First-principles data

| Crystal | System | Method | Ta–S interatomic distance [angstrom] |
|---|---|---|---|
| gaseous Ta(SH)⁻ | quartet, anion of: (sulfanyl)tantalum | ωB97X-D3(BJ) | 2.427 |